Simulation summary

Formula; Space group; Theory; Result
hexagonal SrAuGe; P63/mmc; DFT (r2SCAN); "first-neighbor distance r(Au–Ge) 2.54 Å; first-neighbor distance r(Sr–Au) 3.41 Å"
orthorhombic HoMn2O5; Pbam; r2SCAN+U; "electron DOS mass mde 4.6 m_e; Nc at 300 K 2.5e+20 cm⁻³; energy difference from the first conduction band to the next with the same spin 0.00 eV; hole effective mass mh* 6.4 m_e; hole DOS effective mass 6.8 m_e; effective valence band density of states (300 K) 4.5e+20 cm⁻³"